Computed values

According to r²SCAN+U+rVV10, CuMgO2 [Cmme] has a volumetric mass density of 5.32 g/cm3 and an energy above the lowest-energy combination of other phases of 24 meV atom⁻¹. At the DFT (r2SCAN) level, Be2Sn3Se3S3Br4 [P2/m] shows a volume of 31.0 Å³/atom.